DFT results

Crystal & Space group & Case & Functional & ε$_⊥$ (normal to the (0001) plane) [%] \\
\hline
TiMoS$_2$Se$_2$ & P3m1, no. 156 & +3% biaxial strain in the (0001) plane & rVV10 & -1.508 \\
YBiTe$_3$ & R3m, no. 160 & -0.8% biaxial strain in the (0001) plane & PBE+D3(BJ) & 0.620 \\
Mg2GeO4 & P-3m1 & +1% biaxial strain in the (0001) plane & DFT-PBE & -0.352 \\
hcp Ag & P6$_3$/mmc, no. 194 & -1.5% biaxial strain in the (0001) plane & DFT-PBEsol & 1.242 \\
TaNb3C4 & P-6m2 & +2.4% biaxial strain in the (0001) plane & DFT-PBE & -0.789 \\
TaCrMoC$_3$ & P3m1, no. 156 & -2% biaxial strain in the (0001) plane & DFT-PBE & 1.840 \\
Sn$_3$Ge$_5$ & P3m1, no. 156 & +1% biaxial strain in the (0001) plane & DFT-PBEsol & -0.445 \\
Cd$_2$MgS$_3$ & P3m1, no. 156 & +2.4% biaxial strain in the (0001) plane & DFT-PBEsol & -2.118 \\
WMoS$_2$Se$_2$ & P$\bar{6}$m2, no. 187 & +1.2% biaxial strain in the (0001) plane & PBE+D3(BJ) & -0.416 \\
W$_2$SeTe$_3$ & P3m1, no. 156 & -2.4% biaxial strain in the (0001) plane & rev-vdW-DF2 & 1.257 \\
wurtzite GaN & P6$_3$mc, no. 186 & -1% biaxial strain in the (0001) plane & DFT-PBE & 0.452 \\
CuAlTe$_2$ & P3m1, no. 156 & -3% biaxial strain in the (0001) plane & DFT-PBEsol & 1.911 \\
NbWS$_3$Te & P3m1, no. 156 & +1.6% biaxial strain in the (0001) plane & PBE+D3(BJ) & -0.450 \\
GaAlN$_2$ & P3m1, no. 156 & +2% biaxial strain in the (0001) plane & DFT-PBE & -0.995 \\
rhombohedral LaGaO3 & R-3c & -0.75% biaxial strain in the (0001) plane & DFT-PBEsol & 0.530 \\
HfSSe & P3m1, no. 156 & -3% biaxial strain in the (0001) plane & PBE+D3(BJ) & 1.064 \\
beta-Sn3N4 & P63/m & +2% biaxial strain in the (0001) plane & DFT-PBEsol & -1.000 \\
Fe3Co2Ni & P-3m1 & +1.5% biaxial strain in the (0001) plane & DFT-PBEsol & -0.860 \\
TiCoSi & P-62m & +1% biaxial strain in the (0001) plane & DFT-PBE & -0.962 \\
NiHgAl$_4$ & R$\bar{3}$m, no. 166 & -2% biaxial strain in the (0001) plane & DFT-PBEsol & 2.176 \\
6H-SiC & - & +4.5% biaxial strain in the (0001) plane & DFT-PBEsol & -0.855 \\
TiMoN$_2$ & P6$_3$/mmc, no. 194 & -3% biaxial strain in the (0001) plane & DFT-PBE & 1.248 \\
In2Al4N5P & P3m1 & -0.5% biaxial strain in the (0001) plane & DFT-PBEsol & 0.335 \\
Ge$_2$SbAlTe$_5$ & P3m1, no. 156 & -2% biaxial strain in the (0001) plane & rev-vdW-DF2 & 1.907 \\